When K$_5$RbTe$_3$ (space group No. 15) is calculated with r²SCAN+rVV10, the number of 5p electrons per tellurium atom in filled states is 5.4 and the centroid of the occupied Te 5p PDOS (E$_{VBM}$ = 0) is -0.25 eV. We ran r²SCAN on TiRaTeO$_6$ (space group No. 163) and found that its number of 2p electrons per oxygen atom in filled states is 5.0 and its centroid of the occupied O 2p PDOS (E$_{VBM}$ = 0) is -1.94 eV. When La$_6$C$_3$F$_2$ (space group No. 12) is calculated with r²SCAN, the number of 2p electrons per fluorine atom in filled states is 5.5 and the band center ε_2p − E$_F$ of occupied F states is -7.65 eV. We ran r²SCAN+U on Ca2PtPuO6 (space group C2/m) and found that its number of 5d electrons per platinum atom in filled states is 8.2, its centroid of the occupied Pt 5d PDOS (E$_{VBM}$ = 0) is -2.36 eV, its number of 6d electrons per plutonium atom in filled states is 1.6, its centroid of the occupied Pu 6d PDOS (E$_{VBM}$ = 0) is -4.76 eV, its number of 5f electrons per plutonium atom in filled states is 4.8 and its centroid of the occupied Pu 5f PDOS (E$_{VBM}$ = 0) is -2.50 eV. When Ga$_3$Ti$_2$ (space group No. 43) is calculated with r²SCAN, the number of 3d electrons per titanium atom in filled states is 3.0, the band center ε_3d − E$_F$ of occupied Ti states is -1.39 eV, the number of 4s electrons per gallium atom in filled states is 1.1, the band center ε_4s − E$_F$ of occupied Ga states is -6.68 eV, the number of 4p electrons per gallium atom in filled states is 2.3 and the band center ε_4p − E$_F$ of occupied Ga states is -3.49 eV. When Zr2SbP (space group P63/mmc) is calculated with r²SCAN, the number of 4d electrons per zirconium atom in filled states is 3.2, the band center ε_4d − E$_F$ of occupied Zr states is -2.72 eV, the number of 5s electrons per antimony atom in filled states is 1.5, the band center ε_5s − E$_F$ of occupied Sb states is -9.65 eV, the number of 5p electrons per antimony atom in filled states is 3.6 and the band center ε_5p − E$_F$ of occupied Sb states is -2.87 eV. When Au$_3$La$_2$ (space group No. 139) is calculated with r²SCAN, the number of 5d electrons per lanthanum atom in filled states is 2.3, the band center ε_5d − E$_F$ of occupied La states is -2.72 eV, the number of 4f electrons per lanthanum atom in filled states is 0.2, the band center ε_4f − E$_F$ of occupied La states is -2.61 eV, the number of 5d electrons per gold atom in filled states is 9.6 and the band center ε_5d − E$_F$ of occupied Au states is -4.76 eV. When AlInSc$_2$ (space group No. 65) is calculated with r²SCAN, the number of 3d electrons per scandium atom in filled states is 1.9, the band center ε_3d − E$_F$ of occupied Sc states is -1.52 eV, the number of 5s electrons per indium atom in filled states is 1.1, the band center ε_5s − E$_F$ of occupied In states is -6.14 eV, the number of 5p electrons per indium atom in filled states is 2.5 and the band center ε_5p − E$_F$ of occupied In states is -2.68 eV.